First-principles data

| Formula | Space group | System | Method | Remark | Result | lab value |
|---|---|---|---|---|---|---|
| titanium monoselenide | Pnma | (100)-oriented surface, 6.4 Å film | GGA-PBEsol | - | avg. NN distance r$_{NN}$ 2.485 Å; height difference between the highest and lowest nuclei in the film 6.660 Å; minimum interatomic distance 2.446 Å | - |
| lithium sulfide | Immm | Br$_\text{S}$, under +3.6% of biaxial strain in the (110) plane, 1 in 8 | GGA-PBEsol | - | substitutional energy 1.67 eV | - |
| ordered W$_{0.5}$Mo$_{0.5}$Se$_{2}$ | C2/m | ultrathin sheet, 1 layer | optB88-vdW | - | IP 5.34 eV | - |
| Mg2CdZnO4 | R3m | - | HSE | - | theoretical VBM–CBM gap 2.86 eV | - |
| vaesite (nickel disulfide) | - | P$_\text{S}$, 1 in 16 | LDA | - | N(E) within ~0.4 eV of E$_{F}$ 0.682 states/eV per atom | - |
| B2 AuMg | Pm-3m | (110) surface, 9.2 Å film | GGA-PBEsol | - | vacuum work function 4.07 eV | - |
| ordered Ga$_{0.5}$Al$_{0.5}$Sb | P3m1 | Ga$_\text{Sb}^{0}$ (site 6 of 6), 36-atom cell, from the pure elements | GGA-PBEsol | doubtful: it includes the strain energy of another functional's geometry | formation energy 1.20 eV | - |
| Rh2O3(III)-type indium oxide | - | Sn$_\text{In}$ (site 1 of 2), 1 in 16 | optB88-vdW | - | theoretical largest eigenvalue gap in the neighborhood of the Fermi level 0.500 eV; theoretical energy gap between occupied and unoccupied states 0.000 eV | In2O3 (Ia-3): optical gap = 3.75 eV (direct, undoped) |
| ZnAlInSe4 | I-4 | - | PET-OMat-S+D3(BJ) (machine-learned potential) | - | Voigt–Reuss–Hill shear modulus 22.17 GPa; Young's modulus (Voigt–Reuss–Hill average) 56.01 GPa; elastic stiffness constant C$_{11}$ 58.69 GPa; elastic stiffness constant C$_{12}$ 36.14 GPa; elastic stiffness constant C$_{13}$ 28.35 GPa; elastic stiffness constant C$_{33}$ 53.38 GPa | - |
| scandium aluminate | R3c | (11$\bar{2}$0)-oriented surface, 5.1 Å film | LDA | doubtful: it includes the strain energy of another functional's geometry | surface energy γ 1.80 J m⁻² | - |
| CoAg | R$\bar{3}$m | (10$\bar{1}$0)-oriented surface, 3.9 Å film | GGA-PBE | - | surface energy γ 1.17 J m⁻² | - |
| silicon disulfide | Pa$\bar{3}$ | (001)-oriented surface, 8.5 Å film | GGA-PBEsol | doubtful: the cells may differ in a second way, such as a distortion that only some of them made, so their differences needn't come from the stated change | surface energy γ -0.90 J m⁻² | - |